Calculated properties

GaTi3VSe8 in R3m; r2SCAN; states at the Fermi level 0.19 per eV per atom